Simulation summary

Q: What does HSEsol give for Ag$_{2}$Ga$_{2}$Te$_{3}$Se [C2]?
A: The theoretical band gap is 1.21 eV.

Q: What does r²SCAN+rVV10 give for the (101) surface of Y$_{3}$NiGe$_{2}$ [Pnma]?
A: The surface energy is 1.23 J/m².

Task: estimate the r²SCAN with independent particles and r²SCANh's gap, at long wavelengths result for RbLuZnSe$_{3}$ [Cmcm] (gap: own, wavelength: 589, thickness: 500).
Answer: long-wave refractive index by independent particles 2.267 and long-wave birefringence by independent particles 0.122

Q: What does HSE06 give for Cu$_{2}$ZnSnTe$_{2}$S$_{2}$ [C2]?
A: The formation energy is -0.44 eV per atom.

Task: estimate the r²SCAN result for Zr3SnO8 [P-43m].
Answer: volume 11.2 Å³ per atom

Q: What does r²SCAN give for the (001) surface of Cu$_{2}$ZnGeSeS$_{3}$ [Cm] (remark: may be polar)?
A: The surface energy is 1.07 J/m².

Task: estimate the r²SCAN result for KScTe$_{2}$ [R-3m].
Answer: lattice thermal conductivity in its best direction at 300 K by the Boltzmann equation in r2SCAN 3.85 W/(m K)

Task: estimate the r²SCAN result for the (10-10) surface of Hf5Si3N [P63/mcm].
Answer: work function 4.37 eV